Computed values

[HSE06] Al2O3 layer on the (0001) surface of GaN, N atom (bonded to 1 N at 1.26 Å and 2 Ga at 2.01 to 2.11 Å; 1.6 Å from the defect's centre; 4.6 Å into the GaN from the interface at the Ga face (0001) of GaN) at a Ga vacancy (charge +3; 6.1 Å into the GaN from the interface at the Ga face (0001) of GaN) in a stack (remark: one small model of the interface; the glass has partly ordered; atoms move off their sites): q_IAO(N) in the ground state = -0.36 e
[r²SCAN] cubic Sc2O3 (Ia-3), Ti migration by the interstitial mechanism, path: the lowest for long-range travel, charge +2 (remark: a rival form or path lies close; the supercell may bias an open shell's anisotropy; not checked against measurements): diffusion barrier at -1.5% volume change under isotropic (hydrostatic) strain = 2.165 eV, diffusion barrier at +1.5% volume change under isotropic (hydrostatic) strain = 2.084 eV, Em at -2% biaxial (001) in-plane strain, most favourable orientation = 1.884 eV, Em at +2% biaxial (001) in-plane strain, most favourable orientation = 1.599 eV, migration energy at -1% strain under uniaxial stress along [110], most favorable orientation = 2.027 eV, migration energy at +1% strain under uniaxial stress along [110], most favorable orientation = 1.937 eV
[HISS] wurtzite ZnO (P63mc), Cr on Zn's site, net spin 2 μB at charge +2 and 3 μB at charge +1 (remark: such values missed their lab check): lattice relaxation energy in charge state +2, starting from the relaxed structure of charge state +1 = 1.38 eV, HR factor, q = +2, starting at the q = +1 geometry = 27, ħΩ (charge +2, +2/+1 configuration coordinate) = 48 meV, lattice relaxation energy in charge state +1, starting from the relaxed structure of charge state +2 = 1.49 eV, HR factor, q = +1, starting at the q = +2 geometry = 31, ħΩ (charge +1, +2/+1 configuration coordinate) = 46 meV
[rev-vdW-DF2] HCOOH* decomposition to HCOO* + H* over Ir(111) in the presence of coadsorbed ethylcyclopentadienyl (EtCp) at 1.2 nm⁻², in-plane cell area 1.61 nm² (remark: this method missed its lab check on clean surfaces' barriers; the clean surface's cell may differ in width): ΔEa,app (covered − clean), with gas-phase reference states = -0.12 eV
[r2SCAN+rVV10//rev-vdW-DF2] formation of SiH3* and SiH2* from SiH3SiH2* on the Si-terminated (110) face of Mo3Si precoated with silicon at 14.8 at./nm², in-plane cell area 1.35 nm² (remark: the same calculation in rev-vdW-DF2 missed its lab check on clean surfaces' barriers; the surface itself rearranges; an adsorbed state may be short-lived; the layer has a lower arrangement that the search missed): reverse activation energy relative to the separately adsorbed products = 1.43 eV
[rev-vdW-DF2] reaction AlH2(acac)* → AlH(acac)* + H* on Al/Ru-terminated RuAl(110), acac: acetylacetonate (remark: this method puts whole depositions too far uphill): energy of reaction with all species adsorbed separately = 0.08 eV
[RPBE//rev-vdW-DF2] dissociation of adsorbed CH3CH2OH into adsorbed CH2CH2OH and H on Mo(110) with 2.3 preadsorbed Cp ligands per nm², in-plane cell area 1.75 nm²: reverse activation energy relative to the separately adsorbed products = 0.98 eV
[HSE06 on r2SCAN geometries] a-Ga-Zn-O (cation ratio Ga:Zn = 1:1), O atom (neighbours Ga at 1.79 Å (which has 4 O), Zn at 1.96 Å (4 O), Zn at 1.98 Å (3 O); 2.68 Å from the defect) at an O vacancy holding one H (charge 0; as H on metal; the missing O was bonded to 1 Ga and 3 Zn; nearest metals Zn at 1.9 Å, Zn at 2.1 Å, Ga at 2.1 Å, Zn at 3.0 Å and Ga at 3.3 Å) (remark: a learned potential made the glass; the structure isn't a minimum in HSE06; it may ionize in a larger cell; this form is never the stable one in HSE06): local s spin magnetization inside the PAW sphere = 0.005 electrons, p-projected spin density integrated over the atomic PAW sphere = 0.019 electrons
[r2SCAN+rVV10//rev-vdW-DF2] reaction Ni(Cp)* → Ni(cyclo[CCHCHCHCH])* + H* on Si-terminated NiSi2(111) precovered with 15.6 Ni per nm², in-plane cell area 1.15 nm² (remark: the same calculation in rev-vdW-DF2 missed its lab check on clean surfaces' barriers; it binds differently on the clean surface): ΔEa,app (covered − clean), with gas-phase reference states = -1.06 eV
[rev-vdW-DF2] (NH2 + H)/AlN(10-10) at full coverage (one NH2 atop each surface Al, one H atop each surface N), band of the rock of NH2 bonded to Al and Hf (one mode per cell) at the reacting site after the step N-H* + HfCl4 → N-HfCl3* + HCl, in-plane cell area of 0.9 nm² (remark: the product may have lower forms; less sure, as it couples to atoms that were held): harmonic vibrational frequency = 577 cm⁻¹
[PBE0-D3(BJ)//ωB97X-D3(BJ)] an intermediate of the gas-phase ligand exchange Hf(CH3)2Cl2 + Al(CH3)3 → Hf(CH3)3Cl + Al(CH3)2Cl, singlet, with both the old and the new bonds, off the path (remark: not checked against measurements): 298 K enthalpy referenced to the isolated reactants = -54.1 kJ mol⁻¹
[HSE06] baddeleyite (O2Zr), Pd(Zr) center, charge -3, spin 1/2, about C1 symmetry, nucleus: Zr with 7 O at 1.96 to 2.31 Å, 3.69 Å from the atom with the most spin (remark: hardly checked against measurements for such a metal; the isotropic part lacks core polarization): ⁹¹Zr dipolar hyperfine term T (A∥ = a_iso + 2T) = 0.50 MHz